First-principles data

HfS₄Se₄Sn₂Zr (P3m1), neutral V_Se center (site 3 of 4), 36-atom host supercell, chemical potentials taken from the elemental phases by rev-vdW-DF2 → E_f 1.06 eV
Al₄CuRu (P4/mmm), neutral V_Ru center, 24-atom host supercell, chemical potentials taken from the elemental phases by optB88-vdW (remark: doubtful: it includes the strain energy of another functional's geometry) → E_f 2.32 eV